1. bare Si0.5Ge0.5(100), with buckled dimers (p(2×2)), one impact of a neutral 25 eV Ar atom, incident along the normal, on a line that passes 0.68 Å from Ge 4.4 Å below the top and 1.25 Å from Si 5.8 Å below the top, slab at 0 K: r2SCAN molecular dynamics (remark: one trajectory, not a mean) closest approach of the projectile to any Ge atom 1.61 Å, closest approach of the projectile to any Si atom 2.06 Å, greatest recoil energy of any of the slab's Si atoms 1.45 eV, greatest recoil energy of any of the slab's Ge atoms 10.62 eV